Relaxed structures from a DFT study of a W vacancy near the interface of amorphous HfO2 on monolayer WSe2

They can include metastable forms and reference structures, such as a clean host or a free molecule. Learned potentials proposed many of the starting structures, and made any amorphous part.

A periodic cell (H8Hf50O104Se32W15, charge -4), relaxed in r2SCAN+rVV10:
209
Lattice="13.1978 0 0 0 11.4296 0 0 0 20.1295" pbc="T T T"
Se 7.038 3.505 1.509
Se 2.079 6.184 1.525
Se 8.677 6.418 1.523
Se 8.696 0.669 1.576
Se 11.934 0.674 1.562
Se 3.701 3.308 1.615
Se 0.414 3.41 1.59
Se 10.366 3.523 1.564
Se 5.3 6.372 1.608
Se 12.017 6.384 1.558
Se 3.792 9.131 1.631
Se 7.081 9.304 1.558
Se 10.398 9.259 1.594
Se 5.344 0.645 1.67
Se 0.6 9.194 1.832
Se 2.12 0.455 1.856
W 8.687 2.598 3.207
W 3.687 5.238 3.204
W 0.377 5.338 3.213
W 7.037 5.399 3.171
W 10.349 5.455 3.194
W 8.7 8.329 3.216
W 5.472 8.352 3.247
W 2.035 2.515 3.315
W 11.949 2.528 3.274
W 5.465 2.599 3.267
W 11.974 8.232 3.282
W 7.091 11.147 3.266
W 10.328 11.178 3.271
W 0.184 11.223 3.366
W 2.519 9.882 3.506
Se 2.094 6.425 4.683
Se 5.339 6.363 4.787
Se 8.669 6.39 4.832
Se 2.069 0.548 4.941
Se 8.689 0.716 4.914
Se 3.718 3.424 4.92
Se 0.38 3.505 4.949
Se 7.102 3.57 4.886
Se 10.305 3.575 4.876
Se 11.985 6.343 4.918
Se 0.47 9.219 4.926
Se 10.338 9.235 4.93
Se 7.106 9.269 4.93
Se 5.474 0.737 5.059
Se 11.841 0.725 5.052
Se 3.979 9.167 5.274
H 3.042 5.997 6.828
H 5.89 6.587 6.987
O 5.438 3.44 7.235
H 8.472 7.103 7.253
H 0.395 0.307 7.433
O 3.507 6.097 7.689
Hf 5.975 1.649 7.848
O 0.968 2.07 7.76
O 10.942 2.552 7.795
O 0.105 10.876 7.774
O 6.153 6.29 7.881
O 8.397 7.726 7.995
O 2.776 9.387 8.229
O 4.037 0.953 8.273
O 7.966 1.349 8.412
Hf 12.689 3.111 8.583
O 13.081 5.002 8.563
O 1.024 7.656 8.554
Hf 5.006 4.67 8.692
O 11.928 8.641 8.925
O 6.032 11.116 8.886
O 10.675 6.384 9.039
Hf 2.415 1.882 9.063
O 3.181 3.785 9.13
Hf 2.98 7.487 9.073
Hf 0.659 9.643 9.113
Hf 9.893 2.037 9.302
Hf 10.006 8.25 9.301
O 5.002 8.517 9.327
Hf 4.077 10.478 9.269
Hf 6.821 7.478 9.454
O 5.845 2.89 9.626
O 8.753 3.759 9.588
Hf 12.732 6.678 9.568
O 9.844 11.236 9.671
O 2.113 11.409 9.829
O 8.109 9.205 9.857
Hf 7.774 11.243 9.852
O 11.807 1.334 10.122
O 0.857 2.909 10.213
O 6.486 5.494 10.185
O 4.061 6.031 10.201
O 11.268 3.618 10.338
Hf 9.909 5.172 10.603
O 1.628 6.234 10.604
O 2.235 9.047 10.646
O 8.8 7.035 10.732
O 13.036 10.568 10.929
Hf 7.249 3.312 10.972
Hf 2.373 4.355 10.974
O 8.336 1.455 11.06
O 3.195 2.136 11.123
O 13.114 8.015 11.201
O 10.488 9.003 11.218
Hf 11.152 11.146 11.246
O 4.308 10.761 11.341
O 11.562 6.056 11.408
O 6.388 7.847 11.582
Hf 12.645 2.65 11.749
O 7.047 10.504 11.687
Hf 1.669 10.959 11.847
Hf 5.222 6.07 11.882
O 8.839 4.334 12.116
Hf 1.732 7.727 12.131
Hf 8.448 8.766 12.059
O 6.268 1.91 12.317
Hf 4.368 1.271 12.419
O 0.881 4.204 12.36
O 3.751 4.684 12.383
O 6.317 4.441 12.503
O 3.83 7.802 12.461
O 11.186 1.304 12.562
Hf 5.286 9.373 12.616
O 0.72 1.217 12.653
Hf 11.705 7.646 12.667
O 9.345 10.654 12.895
Hf 7.614 0.512 13.147
O 1.361 9.458 13.181
O 2.925 0.151 13.349
O 11.774 3.707 13.294
O 9.737 8.055 13.517
O 0.439 7.026 13.559
O 5.573 11.283 13.645
O 7.168 8.941 13.712
O 8.575 2.228 13.796
O 11.954 9.449 13.77
Hf 7.828 4.2 13.916
O 3.67 2.46 13.99
Hf 0.02 5.021 14.1
O 7.954 6.203 14.124
O 5.23 6.293 14.067
Hf 10.55 2.389 14.193
O 11.421 6.182 14.154
Hf 4.258 4.343 14.423
Hf 1.845 1.511 14.477
O 2.663 5.582 14.579
O 4.828 8.988 14.637
O 0.644 3.085 14.807
Hf 10.248 9.965 14.786
O 10.586 0.556 15.049
O 7.634 0.045 15.14
O 6.208 3.821 15.055
O 9.585 4.248 15.122
Hf 6.627 7.55 15.106
Hf 9.731 6.475 15.171
Hf 0.358 9.337 15.158
Hf 3.513 7.269 15.262
O 1.174 11.25 15.462
Hf 5.569 10.762 15.625
O 2.188 8.651 15.755
O 10.182 8.295 15.991
O 11.458 2.612 16.072
O 13.134 5.138 16.102
O 11.936 10.15 16.22
O 5.195 7.099 16.426
O 2.255 2.098 16.477
O 4.194 4.009 16.545
O 7.939 6.895 16.466
O 13.119 7.836 16.62
O 6.629 9.401 16.648
O 6.017 1.132 16.754
O 3.962 11.108 16.843
O 8.078 2.864 16.867
Hf 0.214 3.209 16.889
O 9.533 10.653 16.879
Hf 11.395 0.582 17.023
Hf 8.201 0.78 17.034
Hf 6.151 3.393 17.08
O 10.155 5.815 17.09
O 2.946 6.529 17.06
Hf 10.06 3.723 17.245
Hf 1.926 0.154 17.431
O 0.035 1.191 17.585
Hf 12.378 6.155 17.809
Hf 1.701 7.963 17.826
O 9.923 1.65 17.898
Hf 10.61 9.008 17.863
O 6.46 5.145 18.005
Hf 3.166 3.165 18.132
O 11.873 4.112 18.114
O 1.379 9.912 18.208
O 1.369 3.802 18.347
Hf 4.704 6.439 18.252
Hf 8.13 6.423 18.354
O 7.299 0.03 18.636
Hf 5.035 0.557 18.582
O 8.791 8.426 18.617
O 5.198 2.628 18.681
Hf 6.952 9.421 18.662
O 3.065 1.174 18.816
O 11.301 7.498 18.794
O 11.38 10.714 18.75
O 8.985 4.568 18.916
O 0.733 6.634 18.855
O 6.42 7.465 18.925
O 3.6 8.052 18.893
O 3.684 4.935 19.197
H 4.047 8.885 19.197
O 5.151 10.086 19.151
H 12.006 10.794 19.481
H 8.546 4.021 19.586
H 2.969 5.238 19.831

A periodic cell (H8Hf50O104Se32W15, charge -3, net moment 1 μB), relaxed in r2SCAN+rVV10:
209
Lattice="13.1978 0 0 0 11.4296 0 0 0 20.1295" pbc="T T T"
Se 8.634 0.644 1.542
Se 1.843 0.696 1.465
Se 0.308 3.521 1.527
Se 6.981 3.48 1.511
Se 10.287 3.502 1.531
Se 8.611 6.397 1.505
Se 11.893 0.652 1.569
Se 3.639 3.381 1.626
Se 1.995 6.318 1.612
Se 5.25 6.306 1.551
Se 11.929 6.367 1.556
Se 0.405 9.205 1.595
Se 10.286 9.232 1.566
Se 6.929 9.271 1.599
Se 5.268 0.655 1.678
Se 3.619 9.351 1.843
W 1.879 2.513 3.21
W 8.643 2.554 3.195
W 11.899 2.562 3.223
W 3.633 5.326 3.24
W 0.318 5.371 3.244
W 6.98 5.384 3.161
W 10.263 5.418 3.184
W 5.275 8.195 3.237
W 8.617 8.283 3.203
W 11.922 8.258 3.236
W 0.321 11.12 3.237
W 10.257 11.136 3.235
W 5.406 2.568 3.26
W 2.026 8.196 3.297
W 7.037 11.183 3.264
Se 2.105 0.545 4.687
Se 5.325 6.277 4.841
Se 8.604 6.366 4.831
Se 8.669 0.684 4.918
Se 11.896 0.656 4.902
Se 3.616 3.39 4.861
Se 0.308 3.489 4.93
Se 7.054 3.54 4.865
Se 10.254 3.534 4.869
Se 1.981 6.272 4.914
Se 11.879 6.355 4.899
Se 0.379 9.209 4.915
Se 6.939 9.223 4.859
Se 10.257 9.215 4.895
Se 3.7 9.016 5.037
Se 5.444 0.722 5.077
H 3.062 5.92 6.915
H 5.911 6.612 7.029
O 5.435 3.447 7.237
H 8.498 7.104 7.276
H 0.445 0.312 7.424
O 3.568 6.09 7.729
O 0.168 10.859 7.722
O 0.994 2.075 7.755
O 10.974 2.543 7.789
Hf 5.996 1.67 7.884
O 6.198 6.291 7.903
O 8.427 7.744 8.001
O 2.825 9.395 8.231
O 4.064 0.961 8.28
O 7.996 1.353 8.414
O 13.106 5.008 8.543
O 1.065 7.662 8.55
Hf 12.715 3.115 8.587
Hf 5.039 4.676 8.714
O 11.964 8.645 8.92
O 6.061 11.129 8.896
O 10.706 6.392 9.042
Hf 2.438 1.888 9.067
O 3.211 3.79 9.146
Hf 3.022 7.507 9.094
Hf 0.698 9.65 9.101
Hf 9.922 2.037 9.302
Hf 10.039 8.258 9.31
O 5.042 8.528 9.341
Hf 4.111 10.488 9.281
Hf 6.859 7.482 9.476
O 5.879 2.889 9.631
O 8.783 3.759 9.592
Hf 12.767 6.683 9.565
O 9.875 11.234 9.673
O 2.137 11.408 9.824
O 8.14 9.21 9.871
Hf 7.806 11.247 9.862
O 11.836 1.334 10.127
O 0.881 2.915 10.213
O 6.524 5.486 10.207
O 4.107 6.051 10.215
O 11.297 3.619 10.332
Hf 9.937 5.175 10.603
O 1.661 6.232 10.604
O 2.269 9.04 10.646
O 8.829 7.038 10.735
O 13.069 10.564 10.917
Hf 7.284 3.317 10.988
Hf 2.396 4.355 10.986
O 8.371 1.459 11.064
O 3.219 2.131 11.126
O 13.146 8.009 11.204
O 10.521 9.002 11.223
Hf 11.188 11.143 11.248
O 11.593 6.052 11.408
O 4.328 10.762 11.352
O 6.421 7.849 11.598
O 7.071 10.506 11.696
Hf 12.667 2.649 11.752
Hf 1.702 10.956 11.845
Hf 5.255 6.074 11.898
O 8.86 4.343 12.118
Hf 1.76 7.722 12.138
Hf 8.476 8.769 12.072
O 6.296 1.906 12.315
Hf 4.394 1.274 12.428
O 0.904 4.202 12.369
O 3.774 4.696 12.39
O 6.333 4.434 12.525
O 3.858 7.807 12.478
O 0.747 1.213 12.646
O 11.217 1.298 12.57
Hf 5.314 9.377 12.625
Hf 11.733 7.642 12.665
O 9.369 10.653 12.9
Hf 7.641 0.513 13.157
O 1.388 9.456 13.18
O 11.79 3.707 13.295
O 2.951 0.149 13.353
O 9.77 8.054 13.521
O 0.466 7.028 13.571
O 7.198 8.946 13.73
O 5.6 11.286 13.653
O 8.598 2.234 13.799
O 11.979 9.451 13.759
Hf 7.856 4.209 13.927
O 3.688 2.464 13.991
Hf 0.037 5.017 14.104
O 7.985 6.212 14.132
O 5.264 6.304 14.086
Hf 10.572 2.384 14.196
O 11.447 6.181 14.158
Hf 4.291 4.345 14.423
Hf 1.862 1.506 14.469
O 2.705 5.59 14.596
O 4.859 8.992 14.649
O 0.655 3.077 14.808
Hf 10.281 9.96 14.783
O 10.594 0.552 15.059
O 6.244 3.837 15.075
O 9.606 4.248 15.137
Hf 6.654 7.551 15.119
Hf 0.382 9.327 15.149
O 7.66 0.05 15.156
Hf 9.762 6.474 15.178
Hf 3.545 7.282 15.269
O 1.194 11.239 15.455
Hf 5.6 10.761 15.63
O 2.212 8.661 15.771
O 10.179 8.3 15.999
O 11.473 2.608 16.078
O 13.156 5.13 16.109
O 11.957 10.138 16.209
O 2.265 2.082 16.471
O 4.212 3.983 16.527
O 7.955 6.862 16.484
O 5.22 7.12 16.453
O 13.148 7.824 16.628
O 6.654 9.407 16.675
O 6.035 1.141 16.762
O 3.988 11.095 16.843
O 8.097 2.868 16.897
Hf 0.224 3.195 16.889
O 9.56 10.661 16.917
Hf 11.406 0.571 17.028
Hf 8.22 0.783 17.052
Hf 6.166 3.391 17.091
O 10.214 5.82 17.092
O 2.977 6.554 17.076
Hf 10.082 3.726 17.247
Hf 1.937 0.134 17.422
O 0.054 1.173 17.578
Hf 12.399 6.146 17.81
Hf 1.711 7.967 17.829
O 9.947 1.65 17.913
Hf 10.608 9.002 17.871
Hf 3.18 3.128 18.095
O 11.896 4.105 18.126
O 6.442 5.14 18.05
O 1.379 9.91 18.239
O 1.387 3.781 18.348
Hf 4.716 6.449 18.271
Hf 8.119 6.427 18.374
Hf 5.043 0.548 18.572
O 8.796 8.419 18.644
O 7.307 0.035 18.653
O 5.192 2.634 18.692
Hf 6.947 9.428 18.69
O 3.084 1.156 18.792
O 11.357 7.516 18.805
O 11.443 10.688 18.76
O 8.995 4.581 18.913
O 0.783 6.592 18.859
O 6.424 7.468 18.953
O 3.57 8.007 19.002
O 3.598 4.949 19.156
O 5.153 10.094 19.184
H 2.698 5.28 19.346
H 12.252 10.658 19.29
H 3.979 8.821 19.377
H 8.537 4.014 19.552

A periodic cell (H8Hf50O104Se32W15, charge -3, net moment 1 μB), relaxed in r2SCAN+rVV10:
209
Lattice="13.1978 0 0 0 11.4296 0 0 0 20.1295" pbc="T T T"
Se 8.641 0.663 1.526
Se 0.319 3.506 1.518
Se 6.979 3.487 1.492
Se 10.284 3.495 1.52
Se 1.994 6.305 1.532
Se 5.245 6.31 1.482
Se 11.922 6.345 1.534
Se 8.602 6.389 1.491
Se 0.314 9.207 1.498
Se 10.276 9.241 1.534
Se 6.999 9.293 1.536
Se 1.91 0.631 1.577
Se 11.892 0.663 1.552
Se 3.629 3.382 1.64
Se 5.28 0.64 1.687
Se 3.611 9.496 1.948
W 6.943 5.396 3.146
W 5.425 8.17 3.149
W 1.865 2.515 3.228
W 8.636 2.565 3.186
W 11.902 2.567 3.217
W 0.347 5.377 3.216
W 3.633 5.383 3.205
W 10.257 5.408 3.163
W 1.859 8.17 3.187
W 8.622 8.297 3.175
W 11.904 8.26 3.195
W 0.279 11.066 3.214
W 7.063 11.164 3.24
W 10.259 11.152 3.213
W 5.427 2.59 3.259
Se 3.67 9.538 4.338
Se 2.002 0.592 4.787
Se 3.611 3.433 4.837
Se 5.301 6.344 4.833
Se 8.6 6.37 4.801
Se 8.673 0.689 4.901
Se 11.894 0.656 4.89
Se 0.302 3.516 4.925
Se 10.252 3.538 4.857
Se 7.056 3.566 4.868
Se 1.993 6.341 4.889
Se 11.879 6.353 4.859
Se 0.324 9.19 4.897
Se 6.978 9.225 4.852
Se 10.258 9.216 4.869
Se 5.457 0.732 5.067
H 3.025 5.851 6.945
H 5.958 6.565 7.009
O 5.429 3.43 7.23
H 8.51 7.105 7.258
H 0.468 0.27 7.355
O 1 2.074 7.746
O 3.579 6.082 7.709
O 0.188 10.834 7.693
O 10.976 2.542 7.779
Hf 6 1.654 7.862
O 6.217 6.262 7.899
O 8.435 7.738 7.99
O 2.88 9.361 8.169
O 4.07 0.946 8.269
O 7.999 1.341 8.404
O 13.117 4.999 8.538
O 1.078 7.654 8.536
Hf 12.72 3.106 8.575
Hf 5.048 4.657 8.709
O 11.973 8.642 8.908
O 6.065 11.114 8.887
O 10.715 6.386 9.032
Hf 2.443 1.876 9.052
O 3.216 3.777 9.138
Hf 3.034 7.493 9.09
Hf 0.702 9.638 9.085
Hf 9.924 2.029 9.288
Hf 10.047 8.252 9.298
O 5.06 8.506 9.337
Hf 4.117 10.469 9.265
Hf 6.874 7.465 9.469
O 5.888 2.879 9.622
O 8.788 3.751 9.585
Hf 12.775 6.674 9.552
O 9.88 11.226 9.663
O 2.143 11.383 9.792
O 8.148 9.201 9.864
Hf 7.81 11.238 9.852
O 11.844 1.327 10.108
O 0.889 2.905 10.204
O 6.53 5.475 10.207
O 4.111 6.031 10.207
O 11.303 3.612 10.325
Hf 9.945 5.167 10.594
O 1.666 6.224 10.594
O 2.29 9.022 10.605
O 8.837 7.029 10.722
O 13.084 10.56 10.898
Hf 7.289 3.309 10.981
Hf 2.401 4.349 10.974
O 8.373 1.449 11.055
O 3.216 2.101 11.113
O 13.156 8.008 11.187
O 10.531 8.996 11.212
Hf 11.2 11.137 11.231
O 4.32 10.748 11.345
O 11.604 6.047 11.395
O 6.432 7.837 11.595
Hf 12.673 2.645 11.739
O 7.072 10.498 11.686
Hf 1.719 10.962 11.825
Hf 5.26 6.065 11.891
O 8.864 4.341 12.11
Hf 1.768 7.722 12.123
Hf 8.482 8.762 12.063
O 6.3 1.899 12.307
Hf 4.399 1.264 12.421
O 0.91 4.195 12.358
O 3.777 4.684 12.382
O 6.335 4.424 12.522
O 3.864 7.799 12.462
O 0.754 1.205 12.632
O 11.223 1.292 12.553
Hf 11.741 7.638 12.65
Hf 5.32 9.368 12.616
O 9.371 10.645 12.891
Hf 7.644 0.507 13.145
O 1.399 9.457 13.153
O 2.956 0.142 13.349
O 11.796 3.702 13.283
O 9.779 8.046 13.507
O 0.478 7.023 13.555
O 5.604 11.277 13.641
O 7.207 8.94 13.725
O 11.988 9.446 13.747
O 8.603 2.229 13.786
Hf 7.86 4.204 13.921
O 3.693 2.456 13.981
Hf 0.044 5.012 14.091
O 7.989 6.208 14.123
O 11.456 6.178 14.145
O 5.268 6.3 14.081
Hf 10.578 2.378 14.181
Hf 4.298 4.338 14.416
Hf 1.866 1.501 14.459
O 2.713 5.583 14.594
O 4.864 8.985 14.64
O 0.659 3.072 14.796
Hf 10.286 9.955 14.769
O 10.606 0.545 15.04
O 7.657 0.055 15.146
O 6.249 3.839 15.073
O 9.612 4.242 15.124
Hf 6.659 7.545 15.115
Hf 0.387 9.323 15.136
Hf 9.769 6.47 15.165
Hf 3.552 7.276 15.265
O 1.196 11.234 15.445
Hf 5.602 10.759 15.621
O 2.219 8.659 15.758
O 10.177 8.297 15.986
O 11.477 2.603 16.064
O 13.163 5.126 16.096
O 11.96 10.131 16.2
O 2.268 2.075 16.462
O 4.213 3.969 16.517
O 7.96 6.849 16.478
O 5.225 7.119 16.454
O 13.158 7.822 16.612
O 6.657 9.408 16.667
O 6.031 1.138 16.755
O 3.992 11.085 16.844
O 8.095 2.866 16.886
Hf 0.227 3.192 16.877
O 9.557 10.661 16.897
Hf 11.407 0.568 17.014
Hf 8.217 0.782 17.042
Hf 6.166 3.392 17.089
O 10.231 5.814 17.072
O 2.983 6.558 17.077
Hf 10.086 3.723 17.232
Hf 1.937 0.132 17.413
O 0.055 1.169 17.569
Hf 12.402 6.141 17.796
Hf 1.713 7.97 17.821
O 9.947 1.648 17.895
Hf 10.61 9.001 17.858
Hf 3.182 3.122 18.088
O 11.9 4.1 18.112
O 6.435 5.141 18.052
O 1.387 9.909 18.235
O 1.389 3.779 18.336
Hf 4.713 6.458 18.278
Hf 8.115 6.423 18.371
O 7.295 0.034 18.645
Hf 5.043 0.543 18.568
O 8.797 8.417 18.627
O 5.191 2.624 18.685
Hf 6.961 9.428 18.682
O 11.426 10.693 18.746
O 3.08 1.149 18.789
O 0.784 6.596 18.846
O 11.36 7.515 18.785
O 9 4.58 18.896
O 6.426 7.475 18.942
O 3.576 8.034 19.02
O 3.602 4.943 19.14
H 4.054 8.88 19.245
O 5.145 10.077 19.192
H 2.701 5.267 19.341
H 12.197 10.685 19.329
H 8.555 4.016 19.547

A periodic cell (H8Hf50O104Se32W15, charge -3, net moment 1 μB), relaxed in r2SCAN+rVV10:
209
Lattice="13.1978 0 0 0 11.4296 0 0 0 20.1295" pbc="T T T"
Se 11.916 0.687 1.549
Se 0.403 3.407 1.544
Se 7.053 3.525 1.529
Se 2.09 6.193 1.536
Se 8.703 6.427 1.529
Se 8.693 0.68 1.584
Se 3.716 3.314 1.63
Se 10.366 3.533 1.563
Se 5.321 6.384 1.604
Se 12.055 6.386 1.59
Se 3.811 9.177 1.593
Se 7.093 9.307 1.575
Se 10.393 9.273 1.588
Se 5.356 0.652 1.722
Se 2.095 0.488 1.815
Se 0.597 9.216 1.804
W 8.702 2.608 3.221
W 0.44 5.291 3.218
W 3.702 5.267 3.205
W 7.057 5.428 3.18
W 10.361 5.45 3.203
W 8.718 8.326 3.227
W 5.456 8.358 3.246
W 1.985 2.536 3.299
W 11.951 2.545 3.27
W 5.491 2.583 3.278
W 11.975 8.279 3.279
W 0.181 11.239 3.344
W 7.105 11.155 3.289
W 10.328 11.185 3.273
W 2.524 9.919 3.465
Se 2.09 6.388 4.725
Se 5.352 6.369 4.792
Se 8.695 6.396 4.848
Se 2.069 0.565 4.919
Se 8.705 0.727 4.933
Se 3.714 3.419 4.899
Se 7.113 3.592 4.893
Se 10.318 3.582 4.893
Se 12.023 6.355 4.896
Se 0.489 9.246 4.912
Se 10.346 9.25 4.944
Se 7.103 9.26 4.931
Se 11.853 0.731 5.045
Se 0.377 3.491 4.981
Se 5.491 0.747 5.066
Se 3.959 9.179 5.242
H 3.003 5.965 6.857
H 5.865 6.585 6.994
O 5.416 3.441 7.233
H 8.456 7.08 7.258
H 0.362 0.338 7.475
O 3.494 6.1 7.695
O 0.942 2.087 7.776
O 10.957 2.514 7.824
O 0.079 10.889 7.778
Hf 5.96 1.66 7.886
O 6.136 6.277 7.88
O 8.373 7.722 7.98
O 2.758 9.396 8.226
O 4.016 0.959 8.273
O 7.958 1.339 8.419
O 13.074 5.029 8.541
Hf 12.678 3.147 8.612
O 1.008 7.668 8.56
Hf 4.981 4.669 8.699
O 11.909 8.644 8.92
O 6.015 11.119 8.884
O 10.655 6.392 9.023
Hf 2.395 1.889 9.072
O 3.153 3.793 9.145
Hf 2.965 7.498 9.079
Hf 0.635 9.653 9.12
Hf 9.886 2.012 9.328
Hf 9.981 8.259 9.288
O 4.983 8.523 9.314
Hf 4.062 10.48 9.267
Hf 6.801 7.467 9.448
O 5.824 2.879 9.625
O 8.746 3.739 9.582
Hf 12.706 6.694 9.566
O 9.834 11.201 9.698
O 8.078 9.192 9.839
Hf 7.766 11.227 9.849
O 2.089 11.413 9.826
O 11.728 1.327 10.247
O 0.823 2.901 10.238
O 6.468 5.467 10.185
O 4.058 6.049 10.195
O 11.27 3.632 10.34
Hf 9.89 5.173 10.581
O 1.617 6.242 10.613
O 8.762 7.024 10.706
O 2.213 9.059 10.651
O 13.014 10.574 10.944
Hf 7.237 3.311 10.969
Hf 2.336 4.356 10.992
O 8.342 1.445 11.064
O 3.171 2.133 11.126
O 13.093 8.019 11.203
O 10.457 8.976 11.208
O 4.298 10.76 11.336
Hf 11.118 11.107 11.324
O 11.531 6.068 11.397
O 6.36 7.837 11.567
O 7.04 10.491 11.68
Hf 12.61 2.638 11.796
Hf 1.651 10.979 11.84
Hf 5.2 6.062 11.88
Hf 8.418 8.735 12.048
O 8.814 4.343 12.095
Hf 1.705 7.734 12.13
O 6.256 1.892 12.281
Hf 4.359 1.266 12.408
O 0.848 4.223 12.376
O 3.717 4.695 12.389
O 6.282 4.42 12.507
O 3.802 7.804 12.453
Hf 5.257 9.36 12.611
O 0.726 1.235 12.67
O 11.216 1.243 12.714
Hf 11.671 7.649 12.662
O 9.346 10.659 12.874
Hf 7.609 0.508 13.119
O 1.328 9.481 13.185
O 2.921 0.149 13.346
O 11.759 3.703 13.334
O 9.702 8.024 13.486
O 0.421 7.057 13.587
O 5.578 11.284 13.637
O 7.122 8.918 13.695
O 11.881 9.498 13.7
O 8.531 2.237 13.774
Hf 7.816 4.21 13.9
O 3.676 2.461 13.982
Hf 0.009 5.035 14.126
O 7.938 6.208 14.098
O 5.205 6.295 14.062
Hf 10.503 2.402 14.241
O 11.415 6.184 14.151
Hf 4.266 4.342 14.425
Hf 1.859 1.522 14.475
O 2.658 5.569 14.612
O 4.777 8.984 14.641
O 0.671 3.116 14.829
Hf 10.193 10.036 14.796
O 6.218 3.841 15.06
O 9.574 4.246 15.11
Hf 9.718 6.481 15.147
Hf 6.615 7.532 15.103
Hf 0.315 9.393 15.091
O 7.694 11.342 15.103
O 10.236 0.653 15.265
Hf 3.479 7.256 15.287
O 1.209 11.236 15.457
Hf 5.604 10.726 15.593
O 2.039 8.561 15.778
O 10.152 8.335 15.925
O 11.911 10.309 16.043
O 11.487 2.603 16.085
O 13.136 5.184 16.143
O 7.946 6.852 16.441
O 5.184 7.073 16.421
O 2.275 2.09 16.477
O 4.217 3.99 16.541
O 6.664 9.342 16.604
O 6.064 1.112 16.661
O 8.121 2.848 16.848
O 12.863 8.017 16.806
O 3.993 11.081 16.828
Hf 8.286 0.766 16.94
Hf 0.241 3.219 16.898
Hf 11.394 0.586 17.124
Hf 6.194 3.403 17.077
O 10.192 5.812 17.061
O 2.939 6.556 17.103
O 9.599 10.594 17.092
Hf 10.077 3.718 17.254
Hf 1.955 0.162 17.429
O 0.069 1.199 17.598
Hf 10.802 8.908 17.781
Hf 12.357 6.114 17.898
Hf 1.68 7.998 17.853
O 9.949 1.672 17.976
O 6.47 5.147 18.016
Hf 3.209 3.153 18.124
O 11.888 4.085 18.154
O 1.413 3.806 18.348
Hf 8.176 6.439 18.339
Hf 4.734 6.474 18.266
O 1.383 9.949 18.275
Hf 5.089 0.522 18.488
O 7.33 0.051 18.55
O 8.868 8.386 18.567
Hf 7.077 9.434 18.59
O 5.248 2.592 18.653
O 11.663 10.573 18.709
O 3.114 1.159 18.797
O 9.009 4.571 18.911
O 0.748 6.649 18.878
O 11.224 7.388 18.896
O 6.466 7.492 18.905
O 3.608 8.106 18.873
O 5.254 10.083 19.125
H 12.546 10.494 19.106
O 3.74 4.928 19.194
H 4.087 8.931 19.155
H 8.554 4.016 19.563
H 2.994 5.23 19.777
